crystal & case & theory & remark & result \\
\hline
gaseous PtBr2(CO) & name: dibromo(carbonyl)platinum & binary-encounter-Bethe (BEB) theory on Hartree-Fock orbitals with an ωB97M-V threshold & not checked against measurements; Hartree-Fock's electronic state may differ from DFT's & electron-impact ionization rate coefficient (Maxwellian electrons, kT = 2 eV) 4.1e-16 m³/s; electron-impact ionization rate coefficient (Maxwellian electrons, kT = 3 eV) 3.4e-15 m³/s; electron-impact ionization rate coefficient (Maxwellian electrons, kT = 5 eV) 2.2e-14 m³/s; electron-impact ionization rate coefficient (Maxwellian electrons, kT = 10 eV) 1.1e-13 m³/s \\
gas-phase reaction Rh(EtCp)(chd) → Rh(chd) + EtCp & chd: 1,3-cyclohexadiene & a collision-limit estimate on ωB97M(2)//PBE0-D3(BJ) with Lindemann falloff & not checked against measurements; far from the other functionals; a structure keeps a stray imaginary mode & log10 of an upper bound on the rate constant in s⁻¹ (300 °C, in 100 Pa of N2) -23.1 \\